Computed values

r²SCAN gives Ba on Hf's site next to C on O's site in monoclinic HfO2 (P21/c) (charge +2, at a 3-fold site of O, C1 symmetry, local vibrational mode: the 3rd highest of 3) (remark: its lab check passed, but had no case like this; the structure may be metastable in r2SCAN; may lie within the host's longitudinal optical band) an isotope shift of the harmonic wavenumber (¹³C in place of ¹²C at the defect's C) of -4.4 cm-1.
r²SCAN gives nitrogen replacing carbon adjacent to interstitial oxygen (N_{C}–O_{i}) in 4H-SiC (4H polytype, charge -1, Cs symmetry, local vibrational mode: the highest of 2 found about its light atoms) (remark: further local modes may be missing) an isotope shift of the harmonic wavenumber (¹⁸O in place of ¹⁶O at the defect's O) of -28.7 cm-1.